TiPtSi in F-43m, #216, (001) biaxial strain, ε = +0.5% | DFT-r2SCAN | energy relative to the unstrained cell 0.531 meV/atom | mean in-plane stress, positive in tension 1.143 GPa
ordered GaP0.2As0.8 in I-4m2, #119, (001) biaxial strain, ε = +0.8% | DFT-r2SCAN | energy relative to the unstrained cell 1.130 meV/atom | mean in-plane stress, positive in tension 1.007 GPa
Cs2PoI6 in I4/m, #87, (001) biaxial strain, ε = +4.5% | PET-MAD-S 1.6 (machine-learned potential) | energy relative to the unstrained cell 8.217 meV/atom | mean in-plane stress, positive in tension 0.501 GPa
Cd4SeTe3 in Pm, -1.5% biaxial strain in the (001) plane, other dimensions held | DFT-PBEsol | energy relative to the unstrained cell 4.636 meV/atom | mean in-plane stress, positive in tension -1.567 GPa
monoclinic As2Se3 in P2_1/c, #14, under uniaxial strain of -3% in the [001] direction | rVV10 | energy relative to the unstrained cell 5.183 meV/atom | uniaxial stress, positive in tension -2.023 GPa
cubic AlP, [110]–[001] shear strain: +1.5% | r²SCAN+D3(BJ)-ATM | energy relative to the unstrained cell 0.963 meV/atom | shear stress 1.009 GPa
CuHg2InTe4 in Cm, #8, (010) biaxial strain, ε = +2.4% | MACE-MPA-0 (machine-learned potential) | energy relative to the unstrained cell 7.287 meV/atom | mean in-plane stress, positive in tension 1.422 GPa
KYS2 in R-3m, +1% biaxial strain in the (11-20) plane | r²SCAN+D3(BJ)-ATM | energy relative to the unstrained cell 1.612 meV/atom | mean in-plane stress, positive in tension 0.997 GPa
antiperovskite Sr3SnO in Pm-3m, -2.4% biaxial strain in the (001) plane | N12 | energy relative to the unstrained cell 11.61 meV/atom | mean in-plane stress, positive in tension -2.858 GPa
ramsdellite TiO2 in Pnma, +1.2% biaxial strain in the (100) plane | DFT-r2SCAN | energy relative to the unstrained cell 2.467 meV/atom | mean in-plane stress, positive in tension 2.861 GPa
BiSeO in I4/mmm, +1% uniaxial strain along [001] | PBEsol+D3 | energy relative to the unstrained cell 0.653 meV/atom | uniaxial stress, positive in tension 1.026 GPa
B3PAsSb in P3m1, #156, under uniaxial strain of -1.6% in the [0001] direction | DFT-PBEsol | energy relative to the unstrained cell 3.717 meV/atom | uniaxial stress, positive in tension -5.238 GPa